Computed values

At the r²SCAN level, LaMnO₄(OH)₂ (space group No. 22) shows a density of 3.75 g/cm³, an energy above competing phases of 158 meV/atom and a cohesive energy of 4.64 eV/atom. According to r²SCAN, Cs2Al2As2O7 (space group P-3m1) has a density of 4.43 g/cm³, an energy above competing phases of 79 meV/atom and a cohesive energy of 4.86 eV/atom. At the GGA-PBE level, HfNiB (space group F-43m) shows a density of 10.33 g/cm³, an energy above competing phases of 433 meV/atom, a cohesive energy of 6.13 eV/atom and a states at Fermi level of 0.85 per eV per atom. At the r²SCAN level, MgTaIrPt (space group No. 8) shows a density of 15.00 g/cm³, an energy above competing phases of 208 meV/atom, a cohesive energy of 6.19 eV/atom and a states at Fermi level of 0.54 per eV per atom.